First-principles data

formula; symmetry; case; theory; remark; result
Cu; Fm-3m; C-H pair (interstitial C and interstitial H), 108-site supercell, 3.63 Å apart, sharing 1 host neighbour, C beside 6 Cu, H beside 6 Cu; r²SCAN; not checked against measurements; binding energy (positive for attraction) -0.010 eV
one Fe atom on free-standing monolayer 1H-MoS2 with Nb in place of one Mo; -; -; RPBE on r2SCAN+rVV10 geometries; the same calculation in r2SCAN+rVV10 missed its lab check; "adsorption energy at the most stable site, relative to the isolated atom (positive = bound) 2.77 eV; most favourable site energy, adatom on the perfect sheet taken as zero -1.20 eV"
single Sb adatom on a free-standing pristine 1H-NbS2 monolayer; -; -; RPBE on rev-vdW-DF2 geometries; the same calculation in r2SCAN+rVV10 missed its lab check; "adsorption energy at the most stable site, relative to the isolated atom (positive = bound) 2.04 eV; transition-state energy relative to the isolated atom, for passage through the sheet 3.22 eV"
Al; Fm-3m; Si-H pair (Si on Al's site and interstitial H), 108-site supercell, 3.26 Å apart, sharing 2 host neighbours, H beside 4 Al; RPBE on rescaled r2SCAN geometries; "not checked against measurements; takes r2SCAN's k-mesh correction, which is too large for this functional"; binding energy (positive for attraction) -0.014 eV
one palladium atom on an unsupported 1H-MoTe2 monolayer with a pair of tellurium vacancies stacked directly above one another in the two faces; -; -; HSE06+rVV10 on r2SCAN+rVV10 geometries; the same calculation in r2SCAN+rVV10 missed its lab check; "adsorption energy at the most stable site, relative to the isolated atom (positive = bound) 3.87 eV; transition-state energy relative to the isolated atom, for passage through the sheet -2.94 eV; most favourable site energy, adatom on the perfect sheet taken as zero -1.36 eV; energy change from an adatom on the pristine sheet to the transition state for crossing the sheet -0.43 eV"
lone ruthenium atom on a free-standing one-layer 1H-TaS2 membrane with one missing S atom in the top face; -; -; rev-vdW-DF2; the same calculation in r2SCAN+rVV10 missed its lab check; "adsorption energy at the most stable site, relative to the isolated atom (positive = bound) 5.77 eV; transition-state energy relative to the isolated atom, for passage through the sheet -3.61 eV; most favorable site energy measured from bulk ruthenium 1.39 eV; energy of the penetration transition state referenced to bulk Ru 3.55 eV; most favourable site energy, adatom on the perfect sheet taken as zero -0.47 eV; energy change from an adatom on the pristine sheet to the transition state for crossing the sheet 1.69 eV"
Re adatom on free-standing single-layer 1H-MoS2 with a 21.8° tilt boundary of 5- and 7-fold rings containing S-S bonds; -; -; HSE06+rVV10 on r2SCAN+rVV10 geometries; "the same calculation in r2SCAN+rVV10 missed its lab check; a second code binds it more weakly"; adsorption energy at the most stable site, relative to the isolated atom (positive = bound) 8.50 eV
one Cu atom on free-standing monolayer h-BN with a six-atom hole (one ring) whose 6 rim atoms each carry one H; -; -; rev-vdW-DF2 on r2SCAN+rVV10 geometries; the same calculation in r2SCAN+rVV10 missed its lab check; "adsorption energy at the most stable site, relative to the isolated atom (positive = bound) 0.41 eV; transition-state energy relative to the isolated atom, for passage through the sheet 0.14 eV; most favourable site energy, adatom on the perfect sheet taken as zero -0.06 eV; energy change from an adatom on the pristine sheet to the transition state for crossing the sheet 0.49 eV"
K single atom on freestanding graphene with a one-hexagon pore whose 6 edge atoms are singly passivated by F; -; -; rev-vdW-DF2 on r2SCAN+rVV10 geometries; the same calculation in r2SCAN+rVV10 missed its lab check; "adsorption energy at the most stable site, relative to the isolated atom (positive = bound) 1.59 eV; transition-state energy relative to the isolated atom, for passage through the sheet 0.26 eV; most favourable site energy, adatom on the perfect sheet taken as zero -0.35 eV; energy change from an adatom on the pristine sheet to the transition state for crossing the sheet 1.50 eV"
single Ir atom on free-standing ML 1T-TiS2 with a top-bottom S vacancy pair at the shortest possible separation; -; -; rev-vdW-DF2 on r2SCAN+rVV10 geometries; "the same calculation in r2SCAN+rVV10 missed its lab check; includes a lasting relaxation of the sheet; the empty opening is metastable"; "adsorption energy at the most stable site, relative to the isolated atom (positive = bound) 6.61 eV; transition-state energy relative to the isolated atom, for passage through the sheet -5.58 eV; most favourable site energy, adatom on the perfect sheet taken as zero -0.81 eV; energy change from an adatom on the pristine sheet to the transition state for crossing the sheet 0.21 eV"
one Sn atom on free-standing monolayer h-BN with a 21.8° tilt boundary of pentagons and heptagons, with N-N bonds; -; -; rev-vdW-DF2 on r2SCAN+rVV10 geometries; the same calculation in r2SCAN+rVV10 missed its lab check; "adsorption energy at the most stable site, relative to the isolated atom (positive = bound) 1.96 eV; transition-state energy relative to the isolated atom, for passage through the sheet 2.10 eV; most favourable site energy, adatom on the perfect sheet taken as zero -1.44 eV; energy change from an adatom on the pristine sheet to the transition state for crossing the sheet 2.62 eV"
one Mn atom on free-standing monolayer 1H-WS2 with a vacancy of one W and three of its S neighbours (cut from the upper face); -; -; HSE06+rVV10 on r2SCAN+rVV10 geometries; the same calculation in r2SCAN+rVV10 missed its lab check; "adsorption energy at the most stable site, relative to the isolated atom (positive = bound) 3.80 eV; most favourable site energy, adatom on the perfect sheet taken as zero -3.47 eV"
lone molybdenum atom on a free-standing one-layer 1H-TaS2 membrane with one missing S atom in the top face; -; -; rev-vdW-DF2; the same calculation in r2SCAN+rVV10 missed its lab check; "adsorption energy at the most stable site, relative to the isolated atom (positive = bound) 5.10 eV; transition-state energy relative to the isolated atom, for passage through the sheet -2.87 eV; most favorable site energy measured from bulk molybdenum 1.66 eV; energy of the penetration transition state referenced to bulk Mo 3.89 eV; most favourable site energy, adatom on the perfect sheet taken as zero -0.09 eV; energy change from an adatom on the pristine sheet to the transition state for crossing the sheet 2.14 eV"
isolated Mn atom on suspended defect-free graphene, strained 6% biaxially in tension; -; -; rev-vdW-DF2 on r2SCAN+rVV10 geometries; the same calculation in r2SCAN+rVV10 missed its lab check; "adsorption energy at the most stable site, relative to the isolated atom (positive = bound) 0.59 eV; transition-state energy relative to the isolated atom, for passage through the sheet 1.90 eV"
Ni (single atom) / free-standing 1L h-BN with tetravacancy (1 N + 3 adjacent atoms missing); -; -; r2SCAN+rVV10; this method missed its lab check; "adsorption energy at the most stable site, relative to the isolated atom (positive = bound) 7.11 eV; transition-state energy relative to the isolated atom, for passage through the sheet -7.06 eV; most favorable site energy measured from bulk nickel -2.26 eV; energy of the penetration transition state referenced to bulk Ni -2.21 eV; most favourable site energy, adatom on the perfect sheet taken as zero -6.45 eV; energy change from an adatom on the pristine sheet to the transition state for crossing the sheet -6.40 eV"
single Ta atom on free-standing ML 1T-PtS2 with a top-bottom S vacancy pair at the shortest possible separation; -; -; RPBE on r2SCAN+rVV10 geometries; "the same calculation in r2SCAN+rVV10 missed its lab check; the empty opening is metastable; a lower state that displaces an atom of the sheet isn't counted"; adsorption energy at the most stable site, relative to the isolated atom (positive = bound) 7.64 eV